compound & symmetry & system & functional & remark & result \\
\hline
La3CuGeS7 & P63, No. 173 & Bi_S (site 2 of 3), 1 out of 14 & LDA & doubtful: it includes the strain energy of another functional's geometry & ΔE_sub 4.31 eV \\
SrSeO4 & Cmcm & (001) surface, 11.3 Å film & HSE06 & - & IP 8.47 eV \\